Computed values

We ran r2SCAN+rVV10 on SrPbSe2 [P4/mmm] and found that its main component Vzz of the EFG tensor at Sr is 0.24 ×10²¹ V/m², its EFG asymmetry (Sr) is 0.00, its absolute value of the nuclear quadrupole coupling constant of strontium is 1.80 MHz, its highest nuclear quadrupole resonance frequency of strontium is 0.300 MHz, its main component Vzz of the EFG tensor at Pb is -0.161 ×10²¹ V/m² and its EFG asymmetry (Pb) is 0.00.

We ran DFT (r2SCAN) on MnRhGe [Pnma] and found that its main component Vzz of the EFG tensor at Mn is -1.30 ×10²¹ V/m², its EFG asymmetry (Mn) is 0.09, its absolute value of the nuclear quadrupole coupling constant of manganese is 10.4 MHz, its highest nuclear quadrupole resonance frequency of manganese is 3.11 MHz, its main component Vzz of the EFG tensor at Rh is -2.31 ×10²¹ V/m² and its EFG asymmetry (Rh) is 0.32.

When BaMgZn2Al2 [P-3m1] is calculated with DFT (r2SCAN), the main component Vzz of the EFG tensor at Ba is -4.07 ×10²¹ V/m², the EFG asymmetry (Ba) is 0.00, the absolute value of the nuclear quadrupole coupling constant of barium is 23.2 MHz, the highest nuclear quadrupole resonance frequency of barium is 11.6 MHz, the main component Vzz of the EFG tensor at Mg is -0.02 ×10²¹ V/m² and the main component Vzz of the EFG tensor at Zn is 4.07 ×10²¹ V/m².

We ran r2SCAN+rVV10 on Ca3PbBr8 [P63mc] and found that its main component Vzz of the EFG tensor at Ca is -0.55 ×10²¹ V/m², its EFG asymmetry (Ca) is 0.72, its absolute value of the nuclear quadrupole coupling constant of calcium is 0.545 MHz, its highest nuclear quadrupole resonance frequency of calcium is 0.110 MHz, its main component Vzz of the EFG tensor at Pb is -0.66 ×10²¹ V/m² and its EFG asymmetry (Pb) is 0.00.

We ran DFT (r2SCAN) on manganese distannide (MnSn2) [I4/mcm] and found that its main component Vzz of the EFG tensor at Mn is -2.76 ×10²¹ V/m², its EFG asymmetry (Mn) is 0.00, its absolute value of the nuclear quadrupole coupling constant of manganese is 22.0 MHz, its highest nuclear quadrupole resonance frequency of manganese is 6.60 MHz, its main component Vzz of the EFG tensor at Sn is -15.2 ×10²¹ V/m² and its EFG asymmetry (Sn) is 0.93.

We ran r2SCAN+rVV10 on Fr8Sb2Te [Immm] and found that its main component Vzz of the EFG tensor at Sb is -5.43 ×10²¹ V/m², its EFG asymmetry (Sb) is 0.14, its absolute value of the nuclear quadrupole coupling constant of antimony is 71.3 MHz, its highest nuclear quadrupole resonance frequency of antimony is 21.3 MHz, its main component Vzz of the EFG tensor at Te is 8.00 ×10²¹ V/m² and its EFG asymmetry (Te) is 0.20.

We ran DFT (r2SCAN) on Fe2Ni6Rh [C2/m] and found that its main component Vzz of the EFG tensor at Fe is 0.67 ×10²¹ V/m², its EFG asymmetry (Fe) is 0.15, its main component Vzz of the EFG tensor at Rh is -2.61 ×10²¹ V/m² and its EFG asymmetry (Rh) is 0.78.

When Sr10Cu5W4MoO30 [I4/m] is calculated with r2SCAN+U, the main component Vzz of the EFG tensor at Mo is -3.11 ×10²¹ V/m², the EFG asymmetry (Mo) is 0.14, the absolute value of the nuclear quadrupole coupling constant of molybdenum is 1.65 MHz and the highest nuclear quadrupole resonance frequency of molybdenum is 0.494 MHz.

We ran r2SCAN+rVV10 on BaSr2SbN [P4/mmm] and found that its main component Vzz of the EFG tensor at Ba is -30.0 ×10²¹ V/m², its EFG asymmetry (Ba) is 0.00, its absolute value of the nuclear quadrupole coupling constant of barium is 171 MHz, its highest nuclear quadrupole resonance frequency of barium is 85.5 MHz, its main component Vzz of the EFG tensor at Sr is -20.7 ×10²¹ V/m² and its EFG asymmetry (Sr) is 0.01.

We ran DFT (r2SCAN) on Pd14GaAl [P4/mmm] and found that its main component Vzz of the EFG tensor at Ga is -1.34 ×10²¹ V/m², its EFG asymmetry (Ga) is 0.00, its absolute value of the nuclear quadrupole coupling constant of gallium is 5.54 MHz, its highest nuclear quadrupole resonance frequency of gallium is 2.77 MHz, its main component Vzz of the EFG tensor at Al is -0.48 ×10²¹ V/m² and its EFG asymmetry (Al) is 0.00.

When MnPdPtGa [I-4m2] is calculated with DFT (r2SCAN), the main component Vzz of the EFG tensor at Mn is 0.51 ×10²¹ V/m², the EFG asymmetry (Mn) is 0.00, the absolute value of the nuclear quadrupole coupling constant of manganese is 4.06 MHz, the highest nuclear quadrupole resonance frequency of manganese is 1.22 MHz, the main component Vzz of the EFG tensor at Pd is -2.86 ×10²¹ V/m² and the EFG asymmetry (Pd) is 0.27.

When Ti2WGa [P4/mmm] is calculated with DFT (r2SCAN), the main component Vzz of the EFG tensor at Ti is -0.15 ×10²¹ V/m², the EFG asymmetry (Ti) is 0.00, the absolute value of the nuclear quadrupole coupling constant of titanium is 0.924 MHz, the highest nuclear quadrupole resonance frequency of titanium is 0.198 MHz, the main component Vzz of the EFG tensor at W is 23.2 ×10²¹ V/m² and the EFG asymmetry (W) is 0.00.

We ran DFT (r2SCAN) on TiRh4Al5 [P4/mmm] and found that its main component Vzz of the EFG tensor at Ti is 3.52 ×10²¹ V/m², its EFG asymmetry (Ti) is 0.00, its absolute value of the nuclear quadrupole coupling constant of titanium is 21.1 MHz and its highest nuclear quadrupole resonance frequency of titanium is 4.51 MHz.

We ran DFT (r2SCAN) on Ti6FeCo [Amm2] and found that its main component Vzz of the EFG tensor at Fe is 4.14 ×10²¹ V/m², its EFG asymmetry (Fe) is 0.10, its main component Vzz of the EFG tensor at Co is 6.98 ×10²¹ V/m², its EFG asymmetry (Co) is 0.28, its absolute value of the nuclear quadrupole coupling constant of cobalt is 70.9 MHz and its highest nuclear quadrupole resonance frequency of cobalt is 15.1 MHz.

When vanadium dioxide (VO2) [Pnma] is calculated with r2SCAN+U, the main component Vzz of the EFG tensor at V is 8.83 ×10²¹ V/m², the EFG asymmetry (V) is 0.05, the absolute value of the nuclear quadrupole coupling constant of vanadium is 11.1 MHz and the highest nuclear quadrupole resonance frequency of vanadium is 2.38 MHz.

We ran DFT (r2SCAN) on NiHf8Te6 [Pmmn] and found that its main component Vzz of the EFG tensor at Ni is 2.71 ×10²¹ V/m², its EFG asymmetry (Ni) is 0.32, its absolute value of the nuclear quadrupole coupling constant of nickel is 10.6 MHz and its highest nuclear quadrupole resonance frequency of nickel is 5.41 MHz.

We ran r2SCAN+rVV10 on La6CSe3S2 [C2/m] and found that its main component Vzz of the EFG tensor at C is 0.12 ×10²¹ V/m², its EFG asymmetry (C) is 0.70, its main component Vzz of the EFG tensor at S is -0.18 ×10²¹ V/m², its EFG asymmetry (S) is 0.51, its absolute value of the nuclear quadrupole coupling constant of sulfur is 0.304 MHz and its highest nuclear quadrupole resonance frequency of sulfur is 0.158 MHz.

We ran DFT (r2SCAN) on NaLiOsCl6 [P-31c] and found that its main component Vzz of the EFG tensor at Na is -0.28 ×10²¹ V/m², its EFG asymmetry (Na) is 0.46, its absolute value of the nuclear quadrupole coupling constant of sodium is 0.692 MHz, its highest nuclear quadrupole resonance frequency of sodium is 0.358 MHz, its main component Vzz of the EFG tensor at Li is 0.017 ×10²¹ V/m² and its EFG asymmetry (Li) is 0.19.

We ran DFT (r2SCAN) on Zr2ON2 [C2/m] and found that its main component Vzz of the EFG tensor at O is 1.25 ×10²¹ V/m², its EFG asymmetry (O) is 0.85, its absolute value of the nuclear quadrupole coupling constant of oxygen is 0.771 MHz and its highest nuclear quadrupole resonance frequency of oxygen is 0.209 MHz.

We ran DFT (r2SCAN) on Ti2Nb2C3 [C2/m] and found that its main component Vzz of the EFG tensor at Ti is 2.08 ×10²¹ V/m², its EFG asymmetry (Ti) is 0.23, its absolute value of the nuclear quadrupole coupling constant of titanium is 12.4 MHz, its highest nuclear quadrupole resonance frequency of titanium is 2.65 MHz, its main component Vzz of the EFG tensor at Nb is -8.83 ×10²¹ V/m² and its EFG asymmetry (Nb) is 0.23.

We ran DFT (r2SCAN) on NaTlBe2F6 [C2/c] and found that its main component Vzz of the EFG tensor at Na is 1.09 ×10²¹ V/m², its EFG asymmetry (Na) is 0.45, its absolute value of the nuclear quadrupole coupling constant of sodium is 2.73 MHz, its highest nuclear quadrupole resonance frequency of sodium is 1.41 MHz, its main component Vzz of the EFG tensor at Tl is 3.48 ×10²¹ V/m² and its EFG asymmetry (Tl) is 0.05.

We ran DFT (r2SCAN) on Sr3Pd3Sb [Cmcm] and found that its main component Vzz of the EFG tensor at Sb is -14.7 ×10²¹ V/m², its EFG asymmetry (Sb) is 0.09, its absolute value of the nuclear quadrupole coupling constant of antimony is 193 MHz and its highest nuclear quadrupole resonance frequency of antimony is 57.7 MHz.

We ran DFT (r2SCAN) on Mg2GaAl [P4/mmm] and found that its main component Vzz of the EFG tensor at Mg is 0.19 ×10²¹ V/m², its EFG asymmetry (Mg) is 0.82, its absolute value of the nuclear quadrupole coupling constant of magnesium is 0.927 MHz, its highest nuclear quadrupole resonance frequency of magnesium is 0.252 MHz, its main component Vzz of the EFG tensor at Ga is -1.70 ×10²¹ V/m² and its EFG asymmetry (Ga) is 0.00.

We ran r2SCAN+U+rVV10 on LiAgCuBr4 [Imma] and found that its main component Vzz of the EFG tensor at Li is -0.10 ×10²¹ V/m², its EFG asymmetry (Li) is 0.24, its absolute value of the nuclear quadrupole coupling constant of lithium is 0.096 MHz, its highest nuclear quadrupole resonance frequency of lithium is 0.049 MHz, its main component Vzz of the EFG tensor at Ag is -4.84 ×10²¹ V/m² and its EFG asymmetry (Ag) is 0.70.

We ran r2SCAN+rVV10 on Ba2SrSb2 [P4/mbm] and found that its main component Vzz of the EFG tensor at Ba is -11.3 ×10²¹ V/m², its EFG asymmetry (Ba) is 0.07, its absolute value of the nuclear quadrupole coupling constant of barium is 64.6 MHz, its highest nuclear quadrupole resonance frequency of barium is 32.3 MHz, its main component Vzz of the EFG tensor at Sr is 15.2 ×10²¹ V/m² and its EFG asymmetry (Sr) is 0.00.

We ran DFT (r2SCAN) on Hf4C2BiAs [P-6m2] and found that its main component Vzz of the EFG tensor at As is -1.93 ×10²¹ V/m², its EFG asymmetry (As) is 0.00, its absolute value of the nuclear quadrupole coupling constant of arsenic is 14.5 MHz and its highest nuclear quadrupole resonance frequency of arsenic is 7.26 MHz.

When Ti3Si2 [P4/mbm] is calculated with DFT (r2SCAN), the main component Vzz of the EFG tensor at Si is -1.68 ×10²¹ V/m² and the EFG asymmetry (Si) is 0.46.

When orthorhombic cobalt ditelluride [Pnnm] is calculated with DFT (r2SCAN), the main component Vzz of the EFG tensor at Co is -1.85 ×10²¹ V/m², the EFG asymmetry (Co) is 0.97, the absolute value of the nuclear quadrupole coupling constant of cobalt is 18.7 MHz, the highest nuclear quadrupole resonance frequency of cobalt is 3.61 MHz, the main component Vzz of the EFG tensor at Te is 36.1 ×10²¹ V/m² and the EFG asymmetry (Te) is 0.43.

When Y2Pd3PtGe4 [P-4m2] is calculated with DFT (r2SCAN), the main component Vzz of the EFG tensor at Y is 2.01 ×10²¹ V/m² and the EFG asymmetry (Y) is 0.25.

When Nb4Al2CN [P-3m1] is calculated with DFT (r2SCAN), the main component Vzz of the EFG tensor at N is -0.71 ×10²¹ V/m², the EFG asymmetry (N) is 0.00, the absolute value of the nuclear quadrupole coupling constant of nitrogen is 0.348 MHz and the highest nuclear quadrupole resonance frequency of nitrogen is 0.261 MHz.

When Pb2GdAl3O8 [Pn-3m] is calculated with DFT (r2SCAN), the main component Vzz of the EFG tensor at Al is -1.78 ×10²¹ V/m², the EFG asymmetry (Al) is 0.57, the absolute value of the nuclear quadrupole coupling constant of aluminum is 6.30 MHz and the highest nuclear quadrupole resonance frequency of aluminum is 1.79 MHz.

When La3Sb2Se [Fddd] is calculated with r2SCAN+rVV10, the main component Vzz of the EFG tensor at Se is -1.11 ×10²¹ V/m² and the EFG asymmetry (Se) is 0.18.